DFT results

[ωB97M-V//ωB97X-D3(BJ)] the gas-phase abstraction Ir(Me-amd)(CO)2 + H → Ir(CH3NC(CH3)NCH2)(CO)2 + H2, Me-amd: N,N'-dimethylacetamidinate: quantum tunnelling correction factor at 100 °C from the Eckart model for the highest transition state = 2.8, quantum tunnelling correction factor at 200 °C from the Eckart model for the highest transition state = 1.9, quantum tunnelling correction factor at 300 °C from the Eckart model for the highest transition state = 1.6, quantum tunnelling correction factor at 400 °C from the Eckart model for the highest transition state = 1.4
[PBEsol (partly with r2SCAN force constants) + T-matrix] diamond cubic Si in No. 227, substitutional bromine (Br_Si), q = +2, spin S = 1/2 (remark: not checked against measurements; leaves out scattering by the defect's spin or reorientation; from a small supercell, whose images affect the defect strongly): lowest resonant phonon-scattering frequency, sharp or broad, from the scattering phase shifts = 2.1 THz
[HSE06 on r2SCAN geometries] a-Ga-Zn-O (cation ratio Ga:Zn = 1:2), Zn atom (bonded to 4 O; 2.55 Å from the defect) at interstitial H (charge +1; as a hydroxyl; nearest metals Zn at 2.3 Å, Zn at 2.4 Å, Ga at 2.5 Å, Zn at 2.5 Å and Zn at 2.5 Å) (remark: such values missed their lab check; a learned potential made the glass; the sign means little, as η is near 1): C_Q (e²qQ/h) of ⁶⁷Zn = 15.8 MHz
[RPBE on r2SCAN geometries] W2C in P-31m, interstitial Zn (remark: not checked against measurements): solution energy of Zn relative to bulk Zn = 4.36 eV